Calculated properties

| Crystal | Space group | Case | Method | Result |
|---|---|---|---|---|
| monoclinic Ni$_6$Ga$_2$Al | C2/m, monoclinic | - | LDA | near-Fermi-level density of states (DOS, window half-width ≈ 0.2 eV) 0.781 states/eV per atom |
| monoclinic cobalt diselenide | C2/m, monoclinic | - | rev-vdW-DF2 | near-Fermi-level density of states (DOS, window half-width ≈ 0.2 eV) 0.361 states/eV per atom |
| BaCdCu2P2 | P-3m1 | - | GGA-PBEsol | near-Fermi-level density of states (DOS, window half-width ≈ 0.2 eV) 0.139 states/eV per atom |
| monoclinic Sn$_2$HfS$_4$Se$_2$ | C2/m, monoclinic | with the lattice vectors of Sn$_2$PtS$_4$Se$_2$ | SG4 | near-Fermi-level density of states (DOS, window half-width ≈ 0.2 eV) 0.075 states/eV per atom |
| tetragonal ScAuIn$_5$ | P4/mmm, tetragonal | - | HSE | near-Fermi-level density of states (DOS, window half-width ≈ 0.2 eV) 0.338 states/eV per atom |
| tetragonal VNi$_5$As | P4/mmm, tetragonal | - | HSE | near-Fermi-level density of states (DOS, window half-width ≈ 0.2 eV) 0.256 states/eV per atom; spin polarisation near the Fermi level 50.29 %; largest on-site spin moment 1.667 Bohr magnetons |
| tetragonal CoPt$_2$Pd | P4/mmm, tetragonal | with the lattice vectors of CoPt$_2$Ni | r²SCAN | near-Fermi-level density of states (DOS, window half-width ≈ 0.2 eV) 0.819 states/eV per atom; average v$_F$ 4.697 10⁵ m/s; spin polarisation near the Fermi level -46.66 %; largest on-site spin moment 2.189 Bohr magnetons |
| VTe2 | R3m | at 0.5 GPa | HSE06+D3(BJ) | near-Fermi-level density of states (DOS, window half-width ≈ 0.2 eV) 0.121 states/eV per atom; spin polarisation near the Fermi level 54.44 %; largest on-site spin moment 1.451 Bohr magnetons |